Simulation summary

r2SCAN meta-GGA gives tetragonal InB3N4 (P-4m2) (remark: doubtful) an orientationally averaged effective hole mass (harmonic average) of 0.734 m_e.
r2SCAN meta-GGA gives rhombohedral Ba-Ca compound BaCa (R-3m) a formation energy from the elements of 0.06 eV atom⁻¹.
r2SCAN meta-GGA gives tetragonal AgCuIn2Te4 (silver copper indium telluride) (I-42m) ((001) plane strained biaxially by -1%) a calculated energy gap of 0.24 eV.
DFT (PBEsol) predicts that orthorhombic Pt-Ni-Cu-Ru compound PtNiCuRu (Pmmm) has a density of states within about 0.4 eV of the Fermi energy of 1.497 states/eV per atom and a highest phonon frequency at q = 0 for the cell used in the calculation of 282.1 cm^-1.
vdW-DF-cx predicts that monoclinic Pt2S3Se (Pm) has a formation energy from the elements of -0.45 eV atom⁻¹.
DFT (PBEsol) predicts that Pb4ZnS5 (R-3m) has a formation energy from the elements of -0.52 eV atom⁻¹.
DFT (PBEsol) predicts that cubic CoPSe (P213) has a cell volume per atom of 14.0 Å3/atom.
DFT (PBEsol) gives tetragonal InGa2AlSb4 (indium gallium aluminum antimonide) (I-4) (uniaxial [110] strain of +2%) (remark: without LO-TO splitting) a highest phonon wavenumber at q = 0 (without LO–TO splitting) of 294 cm^-1.